As5O24Rb2SbTh4 (C2, #5) was studied in r2SCAN, where its shear modulus G equals 38 GPa and its tensile modulus equals 98 GPa.
Within r²SCAN with spin-orbit coupling, As2OsSe (P1, #1) (temperature: 300, doping: 20) is found to have a transport effective mass of electrons for n = 10²⁰ cm⁻³ at room temperature of 0.48 m_0, an n-type PF_max (300 K, τ = 10 fs) of 2.7 μW/(cm K²), a best-axis power factor S²σ at optimal electron doping at room temperature for a relaxation time of 10 fs of 3.9 μW/(cm K²), a conductivity effective mass at a hole concentration of 10²⁰ cm⁻³ and 300 K of 0.45 m_0, a p-type power factor maximised over carrier concentration at room temperature for a 10 fs scattering time of 3.7 μW/(cm K²) and a best-axis power factor S²σ at optimal hole doping at room temperature for a relaxation time of 10 fs of 4.5 μW/(cm K²).
Within r2SCAN, Sc6AgPb (P-6m2) is found to have a bulk modulus of 68 GPa.
Within r²SCAN+rVV10, P2Ra2S6 (P-1, #2) is found to have an E_form of -1.37 eV atom⁻¹.